Computed values

crystal & space group & system & theory & remark & result \\
\hline
insertion reaction YCl3 + SiF2 → Y(SiClF2)Cl2 in the gas phase & - & - & CCSD(T)//ωB97X-D3(BJ) & the same calculation in ωB97M-V missed its lab check on activation energies; its basis overbinds saddles with such heavy atoms, so the barrier is probably too low & activation enthalpy at 298 K relative to the separated reactants on the singlet surface -20.3 kJ mol⁻¹ \\
free-standing rock-salt (Fm-3m) AlN(100) slab with 8 cation layers & - & 2×2 supercell, 2 H2O adsorbed on each surface per 32 Å² cell & one-shot HSE06 on r²SCAN+rVV10 orbitals and geometries & not checked against measurements; it may have no barrier to the lower form; only metastable & ΔE vs. bulk WZ (P63mc) + free H2O at 0 K 247.5 meV per cation \\
Mo2C & Pbcn, No. 60 & magnesium impurity atoms dissolved, rich limits from the elemental reference phases or the onset of spontaneous vacancy formation, neglecting secondary compound phases & r2SCAN & this method missed its lab check & equilibrium activation energy Q for diffusion via Mo vacancies in the Mo-rich limit, measured from its lowest-energy site 5.09 eV; Q (V_Mo mechanism, equilibrium, C-rich, from the most stable site) 4.84 eV \\
Ni(CH2CHCH2)2(ads) → Ni(CH2CHCH2)(ads) + CH2CHCH2(ads) on NiSi2(111) (Si termination, I precoverage 5.2 nm⁻²) & - & periodic surface cell of 1.15 square nanometres & optB88-vdW//rev-vdW-DF2 & the same calculation in rev-vdW-DF2 missed its lab check on clean surfaces' barriers & activation energy (E_a) relative to the adsorbed reactant state 0.16 eV; TS energy vs. gas-phase reactant -1.66 eV; E_TS(covered) − E_TS(clean), both relative to the gas phase 1.17 eV \\
OH/H-terminated Si0.5Ge0.5(100) (OH on dimer Si, H on dimer Ge, on alternate sides of the row) & - & etch step (*GeH)(*Si)2Si(OH) + H2O(g) → (*GeH)(*Si)Si(OH)2 + *SiH (H2O breaking the Si-Si back bond), site Si initially bonded to O (1.66 Å), Si (2.35 Å), Si (2.37 Å) and Ge (2.47 Å), 1.22 nm² cell & rev-vdW-DF2//r²SCAN+rVV10 & r2SCAN+rVV10 missed its lab check on barriers; one random arrangement of the alloy & E(TS) − E(adsorbed state) 1.61 eV; ΔE_TS (relative to the separated reactants) 1.00 eV; E_a,rev 1.51 eV \\
cubic BAs & F-43m, No. 216 & interstitial Co atom (Co_i), defect charge +1, spin magnetic moment 2 μ_B & r²SCAN + T-matrix & not checked against measurements; leaves out scattering by the defect's spin or reorientation & frequency of the lowest phonon-scattering resonance, sharp or broad, determined from scattering phase shifts 4.4 THz \\
Ti-doped antipolar orthorhombic Pbca ZrO2 with 12.5% of the cation sites occupied by Ti & - & lattice-matched to the polar phase's (111) plane under -2% biaxial strain, own minimum-energy orientation, cation disorder from a single Zr28Ti4O64 SQS & HSE06 on r²SCAN+rVV10 geometries & not checked against measurements & highest occupied state relative to that of the polar Pca2_1 film (anion alignment) -0.12 eV; conduction band minimum relative to that of the polar Pca21 film (aligned at the anions) -0.14 eV \\
In-Ga-Zn oxide (amorphous, 1:4:1 metal atomic ratio) & - & O atom (neighbours Ga at 1.87 Å (which has 4 O), Ga at 1.94 Å (4 O), Ga at 2.07 Å (5 O), In at 2.43 Å (6 O); 3.42 Å from the defect) at an O vacancy holding one H (charge +1; as H on metal; the missing O was bonded to 1 In, 1 Ga and 2 Zn; nearest metals Zn at 1.9 Å, Zn at 1.9 Å, In at 2.2 Å, Ga at 2.5 Å and Ga at 3.6 Å) & HSE06 on r²SCAN geometries & such values missed their lab check; a learned potential made the glass & ¹⁷O QCC (C_Q) 2.48 MHz; electric-field-gradient (EFG) asymmetry η 0.76 \\
otherwise clean InN(10-10) surface & - & reaction CH3* + H* → CH2* + H2(g) (elimination from an adsorbed fragment; the group's H leaves with the other site's H, and its C atom bonds to that site) at two bonded surface atoms (In-CH3 and N-H), 1.61 nm² simulation cell & transition-state theory on r²SCAN+rVV10 & not checked against measurements; other bonds change too & log10[k(400 °C)/s⁻¹] -12.4; log10[k(550 °C)/s⁻¹] -7.6; log10[k(700 °C)/s⁻¹] -4.3 \\
Al(CH3)2Cl(ads) → Al(CH3)Cl(ads) + CH3(ads) on Al3Ti(110) (Al termination, I precoverage 6.4 nm⁻²) & - & periodic surface cell of 1.4 square nanometres & optB88-vdW//rev-vdW-DF2 & the same calculation in rev-vdW-DF2 missed its lab check on clean surfaces' barriers; the layer has a lower arrangement that the search missed; the barrier may be too high, as the path starts above the reactants' lowest state; the surface itself rearranges; counts from the reactant's rearranged layer; the top may be too high, as its layer is in a higher form than the reactant's; DFT didn't follow the whole path & TS energy vs. gas-phase reactant 1.44 eV \\
TiSi2 & Cmcm & Cd migration by the vacancy mechanism, on Si's site, paired with a vacancy of Si, axes a < c < b & RPBE on r²SCAN geometries & not checked against measurements; activation energies built on it missed their lab check & energy barrier for migration parallel to [100] 0.65 eV; upper limit of the migration energy within the (010) plane 0.68 eV; upper bound on the migration barrier for three-dimensional diffusion 2.04 eV; highest saddle-point energy for solute jumps, relative to the most stable solute–vacancy pair 0.28 eV \\
monoclinic HfO2 & P21/c, No. 14 & Ta–Ba complex (TaHf–BaHf), net magnetization 1 μB (q = +2), 0 μB (q = +1) & HISS & such values missed their lab check & photoluminescence linewidth at 0 K for recombination of a conduction-band electron with the defect in charge state +2 0.58 eV \\
interstitial Hf in amorphous Ti35Al15N50 & - & optimized from starting points in the largest free-volume pockets, avg. over sites & r2SCAN & a learned potential made the glass & Bader charge of Hf at the saddle point of the lowest-barrier hop 2.06 e; Bader volume of Hf at the saddle point of the lowest-barrier hop 13.0 Å3; magnetic moment on Hf at the transition state for the lowest-energy-barrier hop 0.1 μ_B; distance between Hf and the closest neighboring atom at the saddle point of the lowest-barrier jump 2.08 Å \\
short-circuited TiN(111)/Hf0.5Zr0.5O2(001)/TiN(111) capacitor with a polar Pca2_1 film and Ti-terminated electrodes & - & 8 cation planes thick, ordered alloy, rock-salt TiN strained to fit the film, abrupt single-domain model, polarization counted from cubic fluorite, with 1/2 O added and 1/2 H added for each outermost cation at its top interface, polarized away from the top interface & TASK on r²SCAN+rVV10 geometries & the same calculation in HSE06 missed its lab check; the film became distorted at an interface & n-type SBH (polarization away from the interface) 0.97 eV; φ_Bn at the interface where P points from the film into the electrode 0.45 eV; hole injection barrier at the electrode from which the polarization points away 4.34 eV; hole Schottky barrier height with polarization pointing toward the interface 4.86 eV \\
decomposition of WCl6* to WCl5* + Cl* over silicon-terminated tetragonal WSi2(112) with preadsorbed hydrogen (7.2 atoms/nm²) & - & periodic surface cell of 1.24 square nanometres & harmonic transition-state theory on RPBE//rev-vdW-DF2 & the layer rearranges into a higher form than its reference, and a lower one may exist; a ligand has nearly left the adsorbed molecule; no saddle, and the path may rise further; may be too fast, as any rise to the separated fragments isn't counted & log10 k_fwd (s⁻¹) at 200 °C 13.0; log10 k_fwd (s⁻¹) at 300 °C 13.1; log10 k_fwd (s⁻¹) at 400 °C 13.1 \\
product complex of the gas-phase protolysis Rh(acac)(cod) + (CH3)3CNH2 → Rh((CH3)3CNH)(cod) + Hacac & - & singlet; Hacac: acetylacetone (enol), acac: acetylacetonate, cod: 1,5-cyclooctadiene & ωB97X-D3(BJ) & - & ΔS(298 K, 1 bar) relative to separated reactants -181.3 J/(mol K); Hirshfeld charge of the first reactant fragment 0.15 e \\
reaction iPr-amd* → CH3CH(CH3)NC(CH3)NC(CH3)CH3* + H* on Al-terminated NiAl(100) & - & iPr-amd: N,N'-diisopropylacetamidinate & harmonic transition-state theory on rev-vdW-DF2 & this method missed its lab check on barriers & log10 k_fwd (s⁻¹) at 200 °C 6.8; log10 k_fwd (s⁻¹) at 300 °C 7.6; log10 k_fwd (s⁻¹) at 400 °C 8.2; log10 of the reverse reaction rate per site in s⁻¹ at unit coverages and 300 °C 5.3 \\
non-crystalline In-Ga oxide of metal composition In:Ga = 1:5 & - & Ga atom (bonded to 4 O at 1.78 to 1.86 Å), non-defective cell, melt-quench realization 3 & HSE06 on r²SCAN geometries & such values missed their lab check; a learned potential made the glass & NQCC C_Q for Ga-71 -17.5 MHz \\
non-crystalline In-Zn oxide of metal composition In:Zn = 2:1 & - & O atom (bonded to 2 In and 2 Zn; 2.06 Å from the defect) at interstitial H (charge -1; as a hydroxyl; nearest metals In at 2.4 Å, In at 2.6 Å, Zn at 2.7 Å, Zn at 2.7 Å and In at 2.8 Å) & HSE06 on r²SCAN geometries & such values missed their lab check; a learned potential made the glass; it may ionize in a larger cell; metals trap two of the electrons, and in HSE06 such forms are almost never as stable as charge +1 & ¹⁷O QCC (C_Q) 2.50 MHz \\
bare Mo(110) & - & band of the antisymmetric deformation of CH3 bonded to three Mo (2 modes per cell) at the reacting site before the step Me* + H* → CH4 (earlier: CH4 dissociates at a bond to H), 1.1 nm² cell & rev-vdW-DF2 & not checked against measurements & infrared intensity per cell for polarization perpendicular to the surface 3.5 km/mol \\
orthorhombic Hf0.5Zr0.5O2(100) film on an amorphous SiO2 substrate & - & O atom (bonded to 1 Si at 1.61 Å and 1 Zr at 2.04 Å with an angle of 104°; 4.4 Å from the defect's centre; 0.3 Å into the amorphous SiO2 from the interface) at an O vacancy with 2 Al in place of Zr and Hf beside it (charge -2; 0.8 Å into the orthorhombic Hf0.5Zr0.5O2 from the interface) in a stack & r²SCAN ΔSCF on HSE06 geometries & atoms' shifts narrowly missed their lab check; one small model of the interface; the alloy is an ordered stand-in; includes a wider rearrangement of the stack; atoms move off their sites & defect-induced shift in the O 1s binding energy of the same atom -1.35 eV \\
non-crystalline Ga-Zn oxide of metal composition Ga:Zn = 1:2 & - & Ga atom (with a share of the trapped electrons; neighbours O at 1.89, 2.01 and 2.04 Å; nearest metal Zn at 2.61 Å; 1.65 Å from the defect) at an O vacancy holding one H (charge -1; as H on metal; the missing O was bonded to 1 Ga and 3 Zn; nearest metals Ga at 1.7 Å, Zn at 1.9 Å, Zn at 2.1 Å, Zn at 2.3 Å and Ga at 3.5 Å) & LAK ΔSCF on r²SCAN geometries & not checked against measurements; a learned potential made the glass; metals trap two of the electrons, and in HSE06 such forms are almost never as stable as charge +1; without the cell's charged background, about 0.2 eV higher per unit of positive charge & ΔBE(Ga 2p) relative to the Ga mean in the defect-free film -0.40 eV \\
Si–N bond rupture upon H3PO4 attack on the silicon nitride model compound Si(NH2)2(OH)-NHSiH3 in aqueous media & - & 1 M etchant, 2 more waters treated explicitly, associative channel & r²SCAN-D4/SMD//B3LYP-D4 & this method missed its lab check & ΔG(INT3, adduct) vs. separated reactants at 25 °C -61.2 kJ mol⁻¹; Gibbs free energy of the fourth transition state (Si-N bond cleavage) relative to the separated reactants at 25 °C -38.7 kJ mol⁻¹; ΔG(separated reactants → product complex) at 25 °C -61.6 kJ mol⁻¹ \\
the reaction Si3H8* → SiH3SiHSiH3* + H* on Ni/Si-terminated NiSi(111) precovered with 6.9 Cl per nm² & - & 1.16 nm² cell & rev-vdW-DF2 & this method missed its lab check on clean surfaces' barriers; an adsorbed state may be short-lived; no saddle was found on the path & energy barrier of the proposed pathway from the adsorbed reactant 0.87 eV \\
diamond (C) & - & substitutional W (WC), net magnetization 0 μB (q = +2), 1 μB (q = +1) & HISS & - & mass-weighted displacement ΔQ between charge states +2 and +1 7.13 amu^½ Å; peak atomic displacement for the +2/+1 charge-state pair 0.50 Å \\
amorphous In-Zn oxide (In:Zn = 1:2) & - & O atom (bonded to 2 In and 2 Zn; 3.35 Å from the defect) at an O vacancy (charge +2; the missing O was bonded to 2 In and 2 Zn; nearest metals Zn at 1.9 Å, In at 1.9 Å, Zn at 2.0 Å, In at 2.5 Å and Zn at 3.0 Å) & LAK on r²SCAN geometries & such values missed their lab check; a learned potential made the glass & ¹⁷O QCC (C_Q) 3.09 MHz \\
dissociation step *Ir(C2H5)(CO)3 → *Ir(CO)3 + *C2H5 on the (111) facet of Ir & - & - & harmonic transition-state theory on r²SCAN+rVV10//rev-vdW-DF2 & the same calculation in rev-vdW-DF2 missed its lab check on barriers; a ligand is bound by another atom than usual & log10 k_fwd (s⁻¹) at 200 °C 1.3; log10 k_fwd (s⁻¹) at 300 °C 3.3; log10 k_fwd (s⁻¹) at 400 °C 4.6 \\
wurtzite GaN & - & substitutional Ce impurity at the Ga site (CeGa), in the q = +1 charge state & r2SCAN & - & off-center displacement of Ce 0.08 Å \\
the reaction Al(C2H5)3* → Al(C2H5)2* + C2H5* on Al/Co-terminated CoAl(110) precovered with 17.6 Co per nm² & - & 0.91 nm² cell & optB88-vdW//rev-vdW-DF2 & the same calculation in rev-vdW-DF2 missed its lab check on clean surfaces' barriers; the barrier may be far too high, as the path may not begin at the reactant's lowest pose; the barrier may be far too high, as the top wasn't joined to the reactant; the barrier may be too low, as DFT didn't follow the whole path; no saddle, as the path falls straight to the products & peak energy of the proposed reaction pathway with respect to the gaseous reactant -1.13 eV \\
amorphous In-Ga-Zn oxide (In:Ga:Zn = 3:2:1) & - & O atom (bonded to 2 In and 1 Ga; 2.78 Å from the defect) at an O vacancy holding one H (charge +1; as H on metal; the missing O was bonded to 1 In and 2 Ga; nearest metals Ga at 1.7 Å, Ga at 2.1 Å, In at 2.5 Å, Ga at 3.0 Å and Zn at 3.6 Å) & LAK on r²SCAN geometries & such values missed their lab check; a learned potential made the glass & ¹⁷O QCC (C_Q) 5.13 MHz \\
CH3OH(ads) → CH2OH(ads) + H(ads) on Rh(111) with 1.3 nm⁻² of preadsorbed hexafluoroacetylacetonate & - & 1.57 nm² cell, hfac: hexafluoroacetylacetonate & harmonic transition-state theory on rev-vdW-DF2 & this method missed its lab check on clean surfaces' barriers & log10 k_fwd (s⁻¹) at 200 °C 5.8; log10 k_fwd (s⁻¹) at 300 °C 7.0; log10 k_fwd (s⁻¹) at 400 °C 7.9; log10 of the reverse reaction rate per site in s⁻¹ at unit coverages and 300 °C 6.9 \\
an As vacancy near the interface of Al2O3 on cation-terminated In0.5Ga0.5As(001) & - & 2.0 Å into the In0.5Ga0.5As from interface 1, the upper cation-terminated (001) face of In0.5Ga0.5As against Al2O3, at a site bonded to 2 Ga + 2 In, Fermi level at the VBM of In0.5Ga0.5As, against grey As & HISS & one site in one model; not checked against measurements & ΔH_f (q = +3) 1.57 eV; ΔH_f (q = +2) 1.93 eV \\